Compound & System & Theory & Remark & Standard free energy change ΔG° at 25 °C [kJ mol⁻¹] \\
\hline
aqueous conversion of [Co(C2H3N3)(H2O)5]²⁺ (octahedral, quartet, ligand bound by 1 ring N, protonated at ring N) to [Co(C2H3N3)(H2O)4]²⁺ (trigonal bipyramidal, quartet, ligand bound by 1 ring N, protonated at ring N) & balanced by liquid water; ligand, in any protonation state: 1,2,4-triazole & PBE0-D3(BJ)/SMD//B3LYP-D4 with no outer waters & not checked against measurements & 22.4 \\
the aqueous conversion of [Ce(C2H3O2)2(H2O)6]⁺ (capped square antiprismatic, doublet, ligand bound by 3 carboxyl O) to [Ce(C2H3O2)2(H2O)6]⁺ (bicapped square antiprismatic, doublet, ligand bound by 4 carboxyl O) & ligand, in any protonation state: acetate & r2SCAN-D4/SMD//B3LYP-D4 with no outer waters & not checked against measurements; Ce's f orbital was held fixed, which can move it by several kJ/mol & 7.4 \\
aqueous conversion of [Cu(C4H5NO4)(H2O)]⁻ (distorted T-shaped, singlet, ligand bound by 1 amine N and 1 carboxyl O) to [Cu(C4H6NO4)(OH)]⁻ (linear, singlet, ligand bound by 1 carboxyl O, protonated at amine N) & balanced by liquid water; ligand, in any protonation state: iminodiacetate & PBE0-D3(BJ)/SMD//B3LYP-D4 with no outer waters & not checked against measurements & 15.4 \\
aqueous conversion of [Co(C6H5O2)(H2O)4]⁺ (octahedral, quartet, ligand bound by 1 phenolic O and 1 phenolic OH, protonated at coordinated phenolic O) to [Co(C6H5O2)(H2O)3]⁺ (trigonal bipyramidal, quartet, ligand bound by 1 phenolic O and 1 phenolic OH, protonated at coordinated phenolic O) & balanced by liquid water; ligand, in any protonation state: catecholate & LC-ωPBE-D3(BJ)/SMD//B3LYP-D4 with no outer waters & not checked against measurements & 1.3 \\
aqueous conversion of [Pb(NH2OH)2(H2O)3]²⁺ (roughly square pyramidal, singlet, ligand bound by 1 O on N and 1 amine N, protonated at O on N and amine N) to [Pb(NH2OH)2(H2O)]²⁺ (trigonal pyramidal, singlet, ligand bound by 2 O on N, protonated at amine N ×2) & balanced by liquid water; ligand, in any protonation state: hydroxylamine & PBE0-D3(BJ)/SMD//B3LYP-D4 with no outer waters & not checked against measurements & 0.6 \\
aqueous conversion of [VO2(C3H4O4)(H2O)3]⁺ (distorted octahedral, singlet, ligand bound by 1 carboxyl O, protonated at carboxyl O ×2) to [VO(C3H4O4)(OH)2(H2O)]⁺ (octahedral, singlet, ligand bound by 2 carboxyl O, protonated at carboxyl O ×2) & balanced by liquid water; ligand, in any protonation state: malonate & ωB97M-V/SMD//B3LYP-D4 with no outer waters & not checked against measurements & -0.5 \\
aqueous conversion of [Hf(C2O4)(OH)3(H2O)]⁻ (distorted octahedral, singlet, ligand bound by 2 carboxyl O) to [Hf(C2O4)(OH)3]⁻ (trigonal bipyramidal, singlet, ligand bound by 2 carboxyl O) & balanced by liquid water; ligand, in any protonation state: oxalate & PBE0-D3(BJ)/SMD//B3LYP-D4 with no outer waters & not checked against measurements & 14.0 \\
aqueous conversion of [Co(C2H5O7P2)(H2O)4]⁻ (octahedral, quartet, ligand bound by 2 phosphoryl O, protonated at alcohol O and phosphoryl O) to [Co(C2H5O7P2)(H2O)3]⁻ (trigonal bipyramidal, quartet, ligand bound by 2 phosphoryl O, protonated at alcohol O and phosphoryl O) & balanced by liquid water; ligand, in any protonation state: 1-hydroxyethane-1,1-diphosphonate & r2SCAN-D4/SMD//B3LYP-D4 with no outer waters & not checked against measurements & 11.9 \\
aqueous conversion of [AsCl2(OH)2]⁻ (seesaw, singlet) to [AsOCl2]⁻ (trigonal pyramidal, singlet) & any H2O consumed or released counted as liquid water & PBE0-D3(BJ)/SMD//B3LYP-D4 with no outer waters & not checked against measurements & 14.3 \\
aqueous conversion of [YF2(OH)(H2O)4] (capped octahedral, singlet) to [YF2(OH)(H2O)2] (trigonal bipyramidal, singlet) & any H2O consumed or released counted as liquid water & ωB97M-V/SMD//B3LYP-D4 with no outer waters & not checked against measurements & 8.4 \\
the aqueous conversion of [TaF2(OH)4]⁻ (octahedral, singlet) to [TaOF2(OH)2]⁻ (square pyramidal, singlet) & balanced by liquid water & PBE0-D3(BJ)/SMD//B3LYP-D4 with no outer waters & not checked against measurements & 0.4 \\
aqueous conversion of [Sn(NH3)3(H2O)2]²⁺ (roughly square pyramidal, singlet) to [Sn(NH3)3]²⁺ (trigonal pyramidal, singlet) & any H2O consumed or released counted as liquid water & LC-ωPBE-D3(BJ)/SMD//B3LYP-D4 with no outer waters & not checked against measurements & -10.2 \\